LAK on r²SCAN geometries run on InGaZnO4 (amorphous, quench rate = 3 K/ps), O atom (bonded to 3 Ga; 2.66 Å from the defect) at interstitial H (charge +1; as a hydroxyl; nearest metals Ga at 2.3 Å, Ga at 2.6 Å, In at 2.8 Å, In at 3.1 Å and In at 3.1 Å) (remark: such values missed their lab check; a learned potential made the glass) finished: ¹⁷O quadrupole coupling C_Q (eQV_zz/h) = 5.13 MHz